DFT results

enargite Cu3AsS4, Br_S center (site 2 of 3), 1 out of 16; HSE (remark: doubtful: it includes the strain energy of another functional's geometry); substitutional energy: 0.9 eV